First-principles data

r²SCAN molecular dynamics run on reconstructed amorphous InGaZnO4 with OH, then OH replaced by Cl at 6.9 per nm², recoil ejection of ZnCl from the surface, 13.2 eV outward normal kick, whole ZnCl moiety with shared ligands, anchored by 3 Zn-O, 1 Zn-Cl and 2 Cl-Zn bonds, Zn 1.70 Å below the highest atom, 1.16 nm² cell, 0 K, 1 trajectory (remark: a learned potential made the glass) finished: atomic-sphere magnetic moment of the ZnCl group at t = 10.25 fs = 0.00 μ_B, atomic-sphere magnetic moment of the ZnCl group at t = 21.63 fs = 0.00 μ_B, atomic-sphere magnetic moment of the ZnCl group at t = 33.74 fs = 0.00 μ_B, atomic-sphere magnetic moment of the ZnCl group at t = 46.46 fs = 0.00 μ_B, atomic-sphere magnetic moment of the ZnCl group at t = 59.17 fs = 0.00 μ_B, atomic-sphere magnetic moment of the ZnCl group at t = 71.74 fs = 0.00 μ_B